First-principles data

## NiZn [R3̄m], CuPt-type input structure
DFT-PBEsol results
remark: doubtful: it includes the strain energy of another functional's geometry
E_f: -0.1 eV per atom

## cesium hexabromoselenate (Cs₂SeBr₆) [Fm3̄m]
PET-MAD-S 1.6 (machine-learned potential) results
E_f: -1.2 eV per atom

## Ba₂PbSnO₆ [P4/mmm]
DFT-PBEsol results
E_f: -2.0 eV per atom

## ordered MgTe₀.₂₅Se₀.₂₅S₀.₅ [Cm]
MS2 results
E_f: -1.3 eV per atom